- Al7GaP4As4 (No. 25), substitutional germanium on the arsenic site (Ge_As) (next to 4 Al), 12.5% Ge: GGA-PBE a-axis length 7.944 Å, b 7.944 Å, unit cell dimension c 5.637 Å, average nearest-neighbor distance at the 4-coordinate dopant site 2.456 Å, volumetric strain based on volume per atom 0.295 %